Computed values

With DFT (r2SCAN), we obtain for Ga_{Cd} (site 2 of 2) in Cd2MgTe3 [Cc] (1-in-12 replacement) (remark: doubtful) a substitution energy of 1.28 eV.